Calculated properties

At the r²SCAN+rVV10 level, an In DB (neighbors: 2 P, 1 O) near the Al2O3/InP(001) interface (In-terminated InP) (0.4 Å into the InP from interface 2, the lower cation-terminated (001) face of InP against Al2O3, total charge 0, reaction: In-H + H2O → In-OH + H2) (remark: one path at one site in one model; an end point may not be fully relaxed; the path dips below its start; not checked against measurements) shows an energy barrier from the initial state to the transition state of 0.81 eV and a reaction energy (negative = exothermic) of -0.43 eV.

According to DFT (r2SCAN), vacancy-mediated migration of calcium in TiSi (Pnma) (on the Si site, paired with a V_Si, axes b < c < a) (remark: not checked against measurements; activation energies built on it missed their lab check) has an Em along [010] of 2.90 eV, an upper estimate of the hopping barrier for two-dimensional migration within the (100) plane of 3.98 eV, an Em (3D), upper bound of 4.68 eV and a highest saddle-point energy for solute jumps, relative to the most stable solute–vacancy pair of 2.90 eV.

According to DFT-PBEsol, diffusion of the pair of substitutional Cl and a vacancy on Ru sites along the Σ9 (221)[1-10] symmetric tilt grain boundary in CsCl-type RuAl (remark: not checked against measurements) has a defect segregation energy, E_seg, from the RuAl bulk to the boundary (negative for attraction) of -2.81 eV.

According to RPBE//r²SCAN+rVV10, the etch step *GeF + HCl(g) → *GeF-Cl + H (on 1 O) (HCl splitting its H-Cl bond) on fluorinated rutile GeO2(110), with 5.6 terminal F and 5.6 bridging F per nm² (1.07 nm² cell) (remark: not checked against measurements; sensitive to the slab's thickness) has an energy of adsorption before reaction (negative = favourable) of 0.03 eV.

According to HSE06 ΔSCF on r²SCAN geometries, an In atom (with a share of the trapped electrons; neighbours O at 2.11, 2.12, 2.25 and 2.44 Å; nearest metal Ga at 2.67 Å; 4.56 Å from the defect) at interstitial H (charge -1; as a hydroxyl; nearest metals Zn at 2.5 Å, Zn at 2.6 Å, Zn at 2.6 Å, Zn at 2.6 Å and In at 2.7 Å) in amorphous indium gallium zinc oxide with an atomic ratio of In:Ga:Zn = 1:1:2 (remark: not checked against measurements; a learned potential made the glass; it may ionize in a larger cell; metals trap two of the electrons, and in HSE06 such forms are almost never as stable as charge +1; includes a lasting rearrangement of the glass; without the cell's charged background, about 0.2 eV higher per unit of positive charge) has a ΔEB(In 3d) with respect to the pristine-film In average of -0.36 eV.

At the DFT (r2SCAN) level, I bound to the Si vacancy in RhSi (Pnma) (I with 6 Rh and 4 Si neighbors) shows an I vibrational energy ħω (lowest of three modes, frozen host lattice) of 21 meV, an energy quantum of the second-highest of the three localised iodine vibrations with the host held fixed of 23 meV and a highest I vibrational frequency ħω in the rigid-lattice approximation of 25 meV.

According to HSE06//r²SCAN+rVV10, the removal of one surface atom as SiCl4(g) on restructured bare (0001) surface of β-Si3N4 following adsorption of 4.0 chlorine atoms per square nanometer (lateral cell area of 1.50 nm²) (remark: not checked against measurements; a rebuilt layer, which a real surface needn't reach; an upper bound) has an E_removal (easiest site found, any ligands from the surface) of 7.62 eV.

According to HSE06 ΔSCF, a Zn atom (bonded to 3 O at 1.89 to 1.96 Å; 2.5 Å from the defect's centre; 3.1 Å into the amorphous InGaZn4O7 from the interface) at an O vacancy (charge +2; 2.2 Å into the amorphous InGaZn4O7 from the interface) in a stack of amorphous Al2O3 on amorphous InGaZn4O7 (remark: atoms' shifts narrowly missed their lab check; one small model of the interface) has a Zn 2p chemical shift from the average binding energy in the bulk-like region of the amorphous InGaZn4O7 in the absence of the defect of 1.89 eV.

According to hybrid DFT (HSE06), the (H(i)–Mg(Hf)) defect complex in monoclinic HfO2 (spin state with total moment 1 μB for defect charge 0 and 0 μB for defect charge -1) (remark: one charge is never the lowest (negative U); such barriers missed their lab check, and real ones can be far lower) has a classical electron-capture energy barrier from the crossing of the configuration-coordinate curves, initial charge 0 of 1.54 eV.

At the hybrid DFT (HSE06) level, the (Hf(Si)–F(O)) defect complex in low quartz (SiO2) (charge 0, spin 1/2, about C1 symmetry, nucleus: Hf with 3 O at 1.91 to 1.92 Å and 1 F at 1.99 Å, part of the defect, 2.94 Å from the atom with the most spin) (remark: this charge is never the stable one) shows a net spin within the atom's Voronoi cell of 0.149 electrons, a PAW-sphere s spin population of the atom of 0.004 electrons, a p-orbital spin population in the atom's PAW sphere of 0.010 electrons and a Nd↑ − Nd↓ in the atom's PAW sphere of 0.046 electrons.

According to G0W0@ωB97X-D3(BJ)//ωB97X-D3(BJ), gaseous TiCl(OEt) (name: chloro(ethoxo)titanium) (remark: not checked against measurements) has a binding energy of the occupied level numbered 7 from the HOMO, degenerate sets counted once of 11.9 eV, a binding energy of the occupied level numbered 8 from the HOMO, degenerate sets counted once of 13.8 eV, a binding energy of the occupied level numbered 9 from the HOMO, degenerate sets counted once of 14.7 eV, a binding energy of the occupied level numbered 10 from the HOMO, degenerate sets counted once of 16.1 eV, a binding energy of the occupied level numbered 11 from the HOMO, degenerate sets counted once of 16.4 eV and a binding energy of the occupied level numbered 12 from the HOMO, degenerate sets counted once of 20.5 eV.

At the harmonic transition-state theory on r²SCAN+rVV10//rev-vdW-DF2 level, the reaction Pt(CH3)3(Cp)* → Pt(CH3)2(Cp)* + CH3* on Si-terminated PtSi(011) (axes b < a < c) precovered with 15.8 Si per nm² (1.58 nm² cell) (remark: the same calculation in rev-vdW-DF2 missed its lab check on clean surfaces' barriers; the surface itself rearranges; the search may have missed a lower arrangement of the layer; may be too fast, as any rise to the separated fragments isn't counted) shows a 200 °C forward rate constant, log10(k/s⁻¹) of 4.1, a 300 °C forward rate constant, log10(k/s⁻¹) of 5.7, a 400 °C forward rate constant, log10(k/s⁻¹) of 6.8 and a log10 γ at 300 °C, γ = reaction probability per gas-surface collision of -6.8.

According to harmonic transition-state theory on r²SCAN+rVV10//rev-vdW-DF2, the reaction MoOCl4* → MoCl4* + O* on Si-terminated Mo3Si(110) precovered with 5.9 CH3 per nm² (simulation cell of 1.35 nm² in the surface plane) (remark: the same calculation in rev-vdW-DF2 missed its lab check on clean surfaces' barriers; the layer rearranges into a higher form than its reference, and a lower one may exist; may be too fast, as any rise to the separated fragments isn't counted) has a 200 °C forward rate constant, log10(k/s⁻¹) of 6.5, a 300 °C forward rate constant, log10(k/s⁻¹) of 7.6, a 400 °C forward rate constant, log10(k/s⁻¹) of 8.3 and a common logarithm of the reaction probability per surface collision from the gas phase at 300 °C, layer blocking not included of 0.0.

According to rev-vdW-DF2, the band of the C-C stretch of CH3 bonded to C (mixed with the rock of CH3 bonded to C; the higher in wavenumber of 2 such; 2 modes per cell) at the reacting site after the step AsH2C(CH3)3(g) → AsHC(CH3)3* + H* (at two bonded surface atoms (bare Al and bare As)) on clean AlAs(110) surface (lateral cell size 1.4 nm²) (remark: the product may have lower forms) has an average length of the stretching bonds of 1.529 Å.

According to RPBE//rev-vdW-DF2, N2H4* → NH2NH* + H* on Ru(0001) at a DMBD precoverage of 1.3 nm⁻² (1.59 nm² cell, dmbd: 2,3-dimethylbutadiene) (remark: any barrier to entering the layer is left out) has a transition-state energy relative to the gas-phase reactant of 0.44 eV.

At the r²SCAN + T-matrix and Boltzmann transport level, Si(O) in c-In2O3 (q = +4, off-site relaxation to a geometry resembling Si_i + neighboring vacancy, w/o free-carrier scattering) (remark: this method missed its lab check on dopants that give free carriers; the defect's scattering is probably a little low; rough, as it's largely extrapolated to long waves) shows a lattice thermal conductivity κL (300 K, 1e21 defects/cm³) of 2.92 W/(m K).

According to RPBE on r²SCAN geometries, vacancy-mediated migration of indium in IrO2 (P42/mnm) (substitutional on the Ir site, paired with V_Ir) (remark: the same calculation in r2SCAN missed its lab check) has an Ea for diffusion at constant cv of 3.99 eV.

According to harmonic transition-state theory on r²SCAN+rVV10//rev-vdW-DF2, the reaction SiHBr3* → SiHBr2* + Br* on W(110) (remark: the same calculation in rev-vdW-DF2 missed its lab check on barriers; it probably has a faster way to split) has a 200 °C forward rate constant, log10(k/s⁻¹) of 11.9, a 300 °C forward rate constant, log10(k/s⁻¹) of 12.0, a 400 °C forward rate constant, log10(k/s⁻¹) of 12.1, a log10 kb (s⁻¹ per site, unit coverages) at 300 °C of -16.5 and a log10 γ at 300 °C, γ = reaction probability per gas-surface collision of 0.0.

At the RPBE ΔSCF on r²SCAN+rVV10 geometries level, a surface Ni atom (bonded to 4 Si, and to N of the adsorbate; 0.2 Å above the adsorbate-free surface's top heavy atom; one of 2 alike) beside intact adsorbed Sn(NMe2)4 on bare (010) surface of NiSi (space group Pnma, b < a and b < c) (adsorbate coverage of 0.44 per nm²) (remark: its lab check passed, but had no case like this; the thin slab distorts; the surface is metastable, as it has a lower form; its calibration, in a metal, may not carry over; at best metastable, as a reacted form is lower) shows a Ni 2p3/2 core-level binding energy relative to EF (calibrated against one experimental peak) of 852.97 eV.

At the HSE06-D3(BJ)//r²SCAN+rVV10 level, the etch step *TiF + *O + HF(g) + H2O(g) → *TiF-F + *O-H + H2O(g) (HF splitting its H-F bond over TiF and O, with H2O as the proton's relay) on rutile TiO2(110) after surface fluorination to a terminal F coverage of 5.2/nm² and a bridging F coverage of 5.2/nm² (lateral cell area of 1.15 nm²) (remark: not checked against measurements; sensitive to the slab's thickness; the surface is metastable, as it has a lower form) shows an E_coads of both molecules before reaction (negative if bound) of -0.77 eV and an energy of the separated products relative to the separated reactants of 0.88 eV.

According to RPBE, one adsorbed aluminum atom at a step with a triangular microfacet (B type) on the (111) surface of platinum (remark: the same calculation in r2SCAN+rVV10 missed its lab check on barriers; the program warned about an electronic state) has an Ea for step descent by hopping (initial state at the upper step edge) of 0.363 eV, a step-down diffusion barrier via atomic exchange, relative to the upper-edge site of 0.302 eV and an Ehrlich–Schwoebel barrier for exchange (step-descent saddle energy minus terrace saddle energy) of 0.119 eV.

At the r²SCAN+rVV10 level, the ligand transfer F* + Sn(acac)2 → acac* + SnF(acac), which hands acac to a top Sn atom (originally bonded to 5 O and 1 F) on fluorinated rutile SnO2(110), with 9.3 F per nm² (1.29 nm² cell) (remark: sensitive to the slab's thickness) shows an equilibrium length of the newly formed O-Sn bond in the optimized product structure of 2.02 Å.

According to DD-r²SCAN, In(P) in zinc-blende InP (F-43m) (spin state with total moment 0 μB for defect charge +4 and 1 μB for defect charge +3) (remark: one charge is never the lowest (negative U); the carrier changes its orbital on the way; one vibration describes it poorly; such barriers missed their lab check, and real ones can be far lower) has an Eb (Marcus), electron capture, q = +4 of 0.19 eV, a classical hole-capture energy barrier from the crossing of the configuration-coordinate curves, initial charge +3 of 0.04 eV and a Marcus activation energy for hole capture by the defect in charge state +3 of 0.03 eV.

At the HSE06 ΔSCF on r²SCAN+rVV10 geometries level, a surface Cu atom (bonded to O, and to F of the adsorbate; 1.1 Å below the adsorbate-free surface's top heavy atom; one of 4 alike) beside reacted NF3 (split into NO (with O from the slab, with no bond to the surface) and 3 × F (on Cu)) on clean (111)-oriented Cu2O surface (adsorbate coverage of 0.81 per nm²) (remark: its lab check passed, but had no case like this; another termination may be more stable; the surface is metastable, as it has a lower form; includes a rearrangement of the slab; other products may be lower; less sure, as electrons probably drifted into a level that the hole pulls down; less sure for a transition metal in a compound) shows a Cu 2p3/2 binding energy shift relative to the substrate peak of -0.59 eV.